Simulation summary

Within RPA+rSE@PBEsol//r2SCAN+rVV10, SiCl4 on β-Si3N4(0001) (6.0 Si-H/nm², 6.0 NH/nm²) (adsorbed as the whole molecule, 0.67 per square nanometre) (remark: not checked against measurements) is found to have an adsorption energy (negative if bound) of -0.37 eV.